Simulation summary

compound & system & method & remark & system potential energy measured from that of the unperturbed target and the free projectile [eV] \\
\hline
Si0.5Ge0.5(100)-(2×1), with one Cl on each dimer atom & one impact of a neutral 50 eV Kr atom, incident along the normal, on a line that passes 0.53 Å from Cl 2.0 Å above the top and 1.22 Å from Ge at the top, slab at 0 K, at the moment of the greatest force on the projectile & RPBE on r2SCAN geometries & not checked against measurements; one trajectory, not a mean & 17.22 \\
mixed H/Br-terminated Si(111) obtained by exchanging 5.2 H per nm² for Br on the fully H-capped top Si atoms & one impact of a neutral 25 eV Ar atom, incident along the normal, on a line that passes 0.73 Å from Br 2.2 Å above the top and 0.72 Å from Si at the top, slab at 0 K, at the moment of the greatest force on the projectile & DFT (r2SCAN) & not checked against measurements; one trajectory, not a mean & 14.81 \\
pristine Cu(111) & one impact of a neutral 50 eV Ar atom, incident at 55° from the normal, on a line that passes 1.03 Å from Cu at the top and 1.82 Å from Cu at the top, slab at 0 K, at the moment of the greatest force on the projectile & r2SCAN+rVV10 on r2SCAN geometries & not checked against measurements; one trajectory, not a mean & 13.42 \\
clean TiN(100) surface & one impact of a neutral 25 eV Xe atom, incident along the normal, on a line that passes 1.08 Å from N at the top and 1.12 Å from Ti 0.2 Å below the top, slab at 0 K, at the moment of the greatest force on the projectile & r2SCAN+rVV10 on r2SCAN geometries & not checked against measurements; one trajectory, not a mean & 10.70 \\
GaN(0001), with three Cl for every four top Ga atoms & one impact of a neutral 35 eV Ar atom, incident along the normal, aimed at a point 0.1 Å from the middle of the widest gap between the top atoms, on a line that passes 0.89 Å from Ga 0.1 Å below the top and 0.96 Å from N 0.7 Å below the top, slab at 0 K, at the moment of the greatest force on the projectile & RPBE on r2SCAN geometries & not checked against measurements; one trajectory, not a mean & 17.11 \\
1L-WSe$_2$ & one impact of a neutral 25 eV Kr atom, incident along the normal, on a line that passes 0.51 Å from Se at the top and 1.48 Å from W 1.7 Å below the top, slab at 0 K, at the moment of the greatest force on the projectile & DFT (r2SCAN) & not checked against measurements; one trajectory, not a mean & 12.83 \\
rearranged form of bare β-Si3N4(0001) & one impact of a neutral 75 eV Ar atom, incident along the normal, aimed at a point 0.1 Å from the highest Si atom, on a line that passes 0.10 Å from Si 0.6 Å below the top and 1.66 Å from N at the top, slab at 0 K, at the moment of the greatest force on the projectile & DFT (r2SCAN) & not checked against measurements; one trajectory, not a mean & 37.43 \\
surface-chlorinated monoclinic HfO$_2$(-111), Cl coverage 2.3 terminal + 6.9 bridging per nm² & one impact of a neutral 15 eV Ar atom, incident along the normal, aimed at a point 0.1 Å from the highest atom, which is Cl, on a line that passes 0.07 Å from Cl 2.1 Å above the top and 0.70 Å from Hf 0.2 Å below the top, slab at 0 K, at the moment of the greatest force on the projectile & PBEsol on r2SCAN geometries & not checked against measurements; one trajectory, not a mean & 7.31 \\
clean MgO(100) surface & one impact of a neutral 5 eV H atom, incident along the normal, on a line that passes 1.09 Å from O at the top and 1.11 Å from Mg at the top, slab at 0 K, at the moment of the greatest force on the projectile & RPBE on r2SCAN geometries & not checked against measurements; one trajectory, not a mean & 3.39 \\
initially bare W(110), after adding 14.2 O per nm² & one impact of a neutral 15 eV Ar atom, incident along the normal, aimed at a point 0.1 Å from the middle of the widest gap between the top atoms, on a line that passes 1.47 Å from O 1.2 Å above the top and 1.59 Å from O 1.2 Å above the top, slab at 0 K, at the moment of the greatest force on the projectile & r2SCAN+rVV10 on r2SCAN geometries & not checked against measurements; one trajectory, not a mean & 10.64 \\
low-cristobalite SiO$_2$(101) carrying 4.9 non-geminal silanols per nm², with 2.5 HCl per nm² added & one impact of a neutral 25 eV Ar atom, incident along the normal, aimed at a point 0.1 Å from the highest Si atom, on a line that passes 1.16 Å from H 0.5 Å above the top and 0.81 Å from O 0.1 Å below the top, slab at 0 K, at the moment of the greatest force on the projectile & RPBE on r2SCAN geometries & not checked against measurements; one trajectory, not a mean & 7.48 \\
bare a-Al$_2$O$_3$ surface & one impact of a neutral 25 eV Ar atom, incident along the normal, on a line that passes 0.83 Å from O 1.5 Å below the top and 1.21 Å from Al 1.9 Å below the top, slab at 0 K, at the moment of the greatest force on the projectile & RPBE on r2SCAN geometries & not checked against measurements; one trajectory, not a mean; a learned potential made the glass & 9.26 \\